Computed values

formula	symmetry	case	functional	remark	result
LiGaTiO4	P4122	-	r²SCAN	-	net magnetization 0.00 μB per atom
Sc2PtAu	P4/mmm	wavelength: 633, thickness: 10	GGA-PBEsol	-	smallest principal value of ħω_p 6.26 eV; median-to-maximum ratio of the plasma frequencies along the three principal axes 1; R at 633 nm 55 %; localised surface plasmon Q factor (−ε_1/ε_2) for 633 nm light 0.76; L* 68; a* (redness/greenness) 12
KVWO6	Cc, #9	-	r²SCAN	-	E_f -2.43 eV per atom
BaIrSb	P2_13, #198	-	isotropic Eliashberg theory in PBEsol	-	superconducting critical temperature T_c from the isotropic Eliashberg equations 0.0 K
Mg2PdSb	Fm-3m, #225	-	r2SCAN, for the best-conducting or the mean polarisation	-	photon energy at which the interband ε_2 reaches 1 for the best-conducting or the mean polarization 0.55 eV; E_pl of the lowest plasmon mode (best-conducting or average polarization) 13.36 eV
CaCu2HgCl6	R-3, #148	temperature: 300	PET-OMAD, anharmonic (SCPH), static frequency at 300 K (on a structure that the potential relaxed and DFT didn't)	-	static-limit frequency of the softest q = 0 optical phonon at 300 K from SCPH with a machine-learned force field 38 1/cm
pyrochlore sodium tantalate	-	-	r2SCAN, of the electrons alone, at long wavelengths	-	index of refraction (n) 1.989; Δn 0.000
KAuTe2	P4/mbm, #127	-	r2SCAN, of the electrons alone, at long wavelengths	-	Δn 1.470; index of refraction (n) 3.090
CsLuF4	P4/nmm, #129	-	r²SCAN	without LO-TO splitting	highest-frequency Γ mode without LO–TO splitting 569 1/cm
LiAg2Al5	R-3m, #166	-	r²SCAN	-	cell volume per atom 16.1 Å³ per atom
Ba2TaS4	I4/mmm, #139	-	r2SCAN+rVV10, from the Fermi surface	-	direction-averaged plasma frequency 2.72 eV
TiRuP	P-62m, #189	-	GGA-PBEsol	-	resistivity ρ at 300 K 213.6 uOhm cm
KTaP2O6(P2O7)	P212121	-	r²SCAN	-	E_f -2.50 eV per atom
LuAlWO6	P312, #149	-	r2SCAN+rVV10	-	theoretical density 7.86 g/cm^3; cohesive energy per atom 6.86 eV per atom
LaNiGeN	P4/nmm	-	r²SCAN	-	E_f -0.97 eV per atom
palladium dioxide (PdO2)	Pnnm, #58	temperature: 300	Boltzmann equation in PBEsol	-	PBEsol-BTE ⟨κ_lat⟩ at 300 K 96.85 W m-1 K-1
Ba2TiO4	Fmm2	-	HSE06	-	theoretical energy band gap 3.63 eV
Hf2Ge	I4/mcm, #140	-	r²SCAN	-	theoretical density 12.39 g/cm^3; Fermi-level density of states 0.37 per eV per atom
NbIrSb	F-43m	-	r²SCAN	-	cell volume per atom 20.1 Å³ per atom
BaRhIrP2	I-4m2, #119	-	r²SCAN	-	cell volume per atom 19.9 Å³ per atom
Ba2TeI2	R-3m, #166	-	r2SCAN+rVV10	-	static dielectric constant 7.1
AgMgInTe3	Cm, #8	-	r2SCAN+rVV10	-	net magnetization 0.00 μB per atom
AuTlPb	F-43m, #216	-	GGA-PBEsol	-	cell volume per atom 26.8 Å³ per atom
CaZn(SeCN)4	P-1, #2	-	r²SCAN	-	net magnetization 0.00 μB per atom
ordered W0.5Mo0.5Se2	P-6m2, #187	-	r²SCAN	-	ε_elec from r2SCAN 10.67
Ba2LaTaO6	C2/m, #12	-	HSE06	-	theoretical energy band gap 5.11 eV
Ti2MnBe	Fm-3m, #225	-	r²SCAN	-	resistivity ρ at 300 K 27.6 uOhm cm
cadmium cyanamide (CdCN2)	P6_3/mmc, #194	-	HSE06	-	theoretical min. direct gap 3.39 eV
Mn5Si3-type Y5Si3	-	-	r2SCAN+rVV10	-	max. plasma freq. 1.72 eV; plasma frequency ratio (largest/intermediate) 1.0
barium hexafluoroplumbate (BaPbF6)	P-1, #2	-	r2SCAN+rVV10	-	E_f -2.99 eV per atom
AgTmTe2	P-3m1	-	perturbation theory (PBEsol)	-	electronic relative permittivity ε_el provided to AMSET 15.4
Ca6SnN2Se	P4/mmm	-	r²SCAN	-	net magnetization 0.00 μB per atom